DFT results

| formula | space group | system | functional | work function [eV] |
|---|---|---|---|---|
| WPt3 | Pmmn | (100) surface, 4.5 Å film | r2SCAN meta-GGA | 5.4 |